compound, case, theory, result
gaseous POI, name: iodooxophosphorus, ωB97M-V//ωB97X-D3(BJ), P 3p share of the extra electron's orbital in the relaxed anion 68 %; O 2p share of the extra electron's orbital in the relaxed anion 23 %; I 5p share of the extra electron's orbital in the relaxed anion 5 %; root-mean-square radius of the extra electron's orbital in the relaxed anion 1.8 Å
gaseous PCl3, name: phosphorus trichloride, ωB97M-V//ωB97X-D3(BJ), P 3p share of the extra electron's orbital in the relaxed anion 69 %; Cl 3p share of the extra electron's orbital in the relaxed anion 29 %; root-mean-square radius of the extra electron's orbital in the relaxed anion 1.8 Å